Calculated properties

BaLaRu2Ge2 (P4mm), Pt substituting for Ru, 1 in 8; DFT-PBEsol; substitution energy: -0.83 eV